Relaxed structures from a DFT study of the reaction HCl* → Cl* + H* on Si-terminated tetragonal WSi2(112) precovered with 7.2 N per nm²

They can include metastable forms and reference structures, such as a clean host or a free molecule. Learned potentials proposed many of the starting structures, and made any amorphous part.

A slab (N9Si60W24), relaxed in rev-vdW-DF2 with the first 48 atoms held:
93
Lattice="12.8777 0 0 -3.2607 9.6582 0 0 0 25" pbc="T T F"
Si 3.079 3.092 6
Si 9.518 3.092 6
Si -0.154 6.311 6
Si 6.285 6.311 6
Si 3.051 9.531 6
Si 9.49 9.531 6
Si 5.51 2.3 6.67
Si 11.949 2.3 6.67
Si 2.276 5.519 6.67
Si 8.715 5.519 6.67
Si -0.957 8.739 6.67
Si 5.482 8.739 6.67
W 1.479 1.485 7.322
W 7.918 1.485 7.322
W 4.685 4.705 7.322
W 11.124 4.705 7.322
W 1.451 7.924 7.322
W 7.89 7.924 7.322
Si 3.887 0.671 7.973
Si 10.326 0.671 7.973
Si 0.654 3.89 7.973
Si 7.093 3.89 7.973
Si 3.86 7.109 7.973
Si 10.299 7.109 7.973
Si 3.085 3.098 8.643
Si 9.524 3.098 8.643
Si -0.148 6.317 8.643
Si 6.29 6.317 8.643
Si 3.057 9.537 8.643
Si 9.496 9.537 8.643
W 5.493 2.283 9.294
W 11.932 2.283 9.294
W 2.26 5.503 9.294
W 8.699 5.503 9.294
W -0.973 8.722 9.294
W 5.465 8.722 9.294
Si 1.462 1.468 9.946
Si 7.901 1.468 9.946
Si 4.668 4.688 9.946
Si 11.107 4.688 9.946
Si 1.435 7.907 9.946
Si 7.874 7.907 9.946
Si 3.893 0.676 10.616
Si 10.332 0.676 10.616
Si 0.66 3.896 10.616
Si 7.099 3.896 10.616
Si 3.866 7.115 10.616
Si 10.304 7.115 10.616
W 3.099 3.075 11.348
W 9.527 3.097 11.264
W -0.16 6.298 11.264
W 3.031 9.511 11.252
W 9.459 9.556 11.334
W 6.283 6.306 11.375
Si 5.518 2.265 11.928
Si 11.928 2.358 11.868
Si 2.304 5.483 11.912
Si 5.459 8.72 11.93
Si -0.995 8.752 11.937
Si 8.726 5.522 11.951
Si 7.897 1.495 12.41
Si 11.157 4.774 12.548
Si 1.427 7.896 12.482
Si 1.539 1.538 12.705
Si 4.762 4.74 12.788
Si 7.935 7.989 12.773
W 3.919 0.581 13.233
W 10.208 0.766 13.198
W 0.681 3.931 13.211
W 7.161 3.867 13.203
W 3.837 7.157 13.218
W 10.345 7.163 13.261
Si 12.629 0.367 13.935
Si 0.116 6.193 13.861
Si 3.44 2.98 14.028
Si 9.151 2.789 14.078
Si 6.411 6.514 14.071
Si 2.666 9.12 14.134
Si 9.134 5.381 14.615
Si 2.377 5.588 14.552
Si 5.272 9.284 14.639
N 11.6 1.5 14.705
Si 6.254 2.09 14.716
Si -0.95 8.81 14.673
Si 11.745 3.233 14.815
N 2.222 3.89 14.794
N -0.94 7.072 14.812
N -2.686 8.812 14.76
N 4.537 1.993 14.889
N 7.404 5.365 14.872
N 5.28 7.552 14.859
N 6.996 0.49 15.085
N 10.099 3.873 15.094
